Calculated properties

With r2SCAN+rVV10 with HSE06 band edges, we obtain for Si (111) (Fd-3m)/RbTmO2 (10-14) (R-3m) (remark: 4f levels left out) a valence band discontinuity ΔE_v (positive if higher in Si) of 2.29 eV and a conduction band discontinuity ΔE_c (positive if higher in Si) of -1.71 eV.
Calculations on Na2O (110) (Fm-3m)/CuGaS2 (101) (I-42d), fit 2 with r2SCAN+rVV10 with HSE06 band edges yield a valence band discontinuity ΔE_v (positive if higher in Na2O) of -0.0831 eV and a conduction band discontinuity ΔE_c (positive if higher in Na2O) of 1.33 eV.
With r2SCAN+rVV10 with HSE06 band edges, we obtain for GeO2 (100) (P42/mnm)/ZrO2 (100) (P42/nmc) a valence band discontinuity ΔE_v (positive if higher in GeO2) of -0.0520 eV and a conduction band discontinuity ΔE_c (positive if higher in GeO2) of -1.99 eV.
Calculations on Bi2OS2 (001) (P4/nmm)/InSb (100) (F-43m), fit 2 with r2SCAN+rVV10 with HSE06 band edges yield a valence band discontinuity ΔE_v (positive if higher in Bi2OS2) of -1.47 eV and a conduction band discontinuity ΔE_c (positive if higher in Bi2OS2) of -0.619 eV.
With r2SCAN+rVV10 with HSE06 band edges, we obtain for TeO2 (101) (P41212)/B (10-11) (R-3m) a valence band discontinuity ΔE_v (positive if higher in TeO2) of -2.96 eV and a conduction band discontinuity ΔE_c (positive if higher in TeO2) of -0.886 eV.
With r2SCAN+rVV10 with HSE06 band edges, we obtain for Li3P (0001) (P63/mmc)/YSF (0001) (P63/mmc) a valence band discontinuity ΔE_v (positive if higher in Li3P) of 2.07 eV and a conduction band discontinuity ΔE_c (positive if higher in Li3P) of -0.182 eV.
With r2SCAN+rVV10 with HSE06 band edges, we obtain for Pnna GeAsSe(001) on P-3m1 MgBr2(0001) a valence band discontinuity ΔE_v (positive if higher in GeAsSe) of 1.94 eV and a conduction band discontinuity ΔE_c (positive if higher in GeAsSe) of -1.24 eV.
Calculations on ZnAs2 (100) (P21/c)/GaAs (100) (F-43m) with r2SCAN+rVV10 with HSE06 band edges yield a valence band discontinuity ΔE_v (positive if higher in ZnAs2) of -0.325 eV and a conduction band discontinuity ΔE_c (positive if higher in ZnAs2) of -0.751 eV.